Computed values

| Compound | Symmetry | Theory | Result |
|---|---|---|---|
| Tl<sub>3</sub>La<sub>2</sub>AcSe<sub>6</sub> | C2/m, monoclinic | r2SCAN+rVV10 | nearest neighbours (La–Se) 3.02 Å; nearest neighbours (Ac–Se) 3.09 Å; nearest neighbours (Tl–Se) 3.30 Å |
| Sr2CaPd | Pnma | DFT (r2SCAN) | field gradient Vzz (Sr) 2.86 ×10²¹ V/m²; field gradient's asymmetry (Sr) 0.66; quadrupole coupling size (Sr) 21.1 MHz; highest NQR line (Sr) 3.39 MHz; field gradient Vzz (Ca) -2.97 ×10²¹ V/m²; field gradient's asymmetry (Ca) 0.20 |
| BaMg3In9 | C2/m | DFT (r2SCAN) | absorption of a small sphere in water (400 to 700 nm) 7.6 μm²/μm³; absorption of a small sphere in water (700 to 1350 nm) 2.3 μm²/μm³ |
| WCr22C6 | Fm-3m | DFT (r2SCAN) | largest spin moment within a sphere 2.30 μB |
| C20H14F4O4 | P-1 | r2SCAN+SOC | valence spin splitting 0.00 meV; valence spin splitting coefficient α 0.00 eV Å; conduction spin splitting 0.00 meV; conduction spin splitting coefficient α 0.00 eV Å |
| ordered BaZn<sub>2</sub>Sn<sub>0.5</sub>Si<sub>1.5</sub> | P4mm, tetragonal | DFT (r2SCAN) | absorption of a small sphere in water (400 to 700 nm) 11 μm²/μm³; absorption of a small sphere in water (700 to 1350 nm) 5.2 μm²/μm³ |
| HfMo2 | I4/mmm | DFT (r2SCAN) | interband ε2 (0.5 eV) 44; interband ε2 (0.75 eV) 38; interband ε2 (1 eV) 28; interband ε2 (1.25 eV) 24; interband ε2 (1.5 eV) 21; interband ε2 (2 eV) 33 |
| Ca<sub>2</sub>Au<sub>6</sub>Si | Fm-3m, cubic | DFT (r2SCAN) | formation energy -0.54 eV/atom |
| PtP<sub>2</sub>Br<sub>8</sub> | C2/m, monoclinic | r2SCAN+rVV10 | nearest neighbours (P–Br) 2.19 Å; nearest neighbours (Pt–P) 2.28 Å; nearest neighbours (Pt–Br) 2.44 Å |
| Ni<sub>4</sub>IrPt<sub>4</sub> | I4/mmm, tetragonal | DFT (r2SCAN) | electrons per atom (filled shells, Ni 3d) 8.7; band centre from the Fermi level (filled shells, Ni 3d) -2.21 eV; electrons per atom (filled shells, Ir 5d) 7.9; band centre from the Fermi level (filled shells, Ir 5d) -3.60 eV; electrons per atom (filled shells, Pt 5d) 9.0; band centre from the Fermi level (filled shells, Pt 5d) -3.73 eV |
| ordered Sr<sub>0.5</sub>Ca<sub>0.5</sub>Se<sub>0.5</sub>S<sub>0.5</sub> | R3m, rhombohedral | r2SCAN+rVV10 | shear modulus 36.2 GPa; Young's modulus 88.8 GPa; Poisson ratio 0.23; density 3.74 g/cm³; hydrostatic bulk modulus 54.0 GPa; universal anisotropy index 0.45 |
| Gd<sub>2</sub>ZrO<sub>5</sub> | Cmcm, orthorhombic | DFT (r2SCAN) | gap slope with pressure 3.7 meV/GPa; calculated gap slope with log volume -0.53 eV; calculated least direct gap slope with log volume -0.58 eV; log moment slope with log volume 0.02; hydrostatic bulk modulus 144 GPa |
| MnV<sub>3</sub>O<sub>8</sub> | C2, monoclinic | r2SCAN+U shifted to the HSE06 gap | calculated onset above band gap 0.10 eV; onset of direct absorption at 10 per μm 2.63 eV; direct absorption at 589 nm 0.00 per μm; efficiency of an ideal solar cell 0.5 μm thick by direct absorption 12.3 % |
| Y<sub>3</sub>AgAl<sub>3</sub> | C2/m, monoclinic | DFT (r2SCAN) | mean Bader basin volume (Y) 18.3 Å³; mean Bader basin volume (Ag) 29.7 Å³; mean Bader basin volume (Al) 27.2 Å³ |
| C<sub>9</sub>H<sub>21</sub>P | P-1, triclinic | r2SCAN+rVV10 | electron mass (at 16° from [10−1]) 1.2 m_e; electron mass (at 15° from b) 2.1 m_e; electron mass (at 33° from [111]) 3.4 m_e |
| CaMg<sub>4</sub>Pd | Pmma, orthorhombic | DFT (r2SCAN) | resistivity times mean free path along worst axis 17.4 ×10⁻¹⁶ Ω m² |